Crystal & Symmetry & System & Functional & Remark & Width-normalized ballistic conductance [G₀/nm] & Specific ballistic conductance G_b/A [×10¹⁵ S/m²] & Ratio of ballistic conductance per cross-sectional area to that of the bulk & Conductivity ratio σ/σ_bulk assuming equal, constant relaxation times \\
\hline
orthorhombic NiSi (nickel monosilicide) & Pnma & free-standing (001) slab, 0.84 nm thick,, 12 atomic layers, both faces Si-terminated and cut 0.59 Å above the next Ni layer, with 5.9 H atoms/nm² adsorbed in an ordered layer on the top face, 300 K, current along [010] & r2SCAN & not checked against measurements & 5.32 & 0.493 & 0.871 & 0.668 \\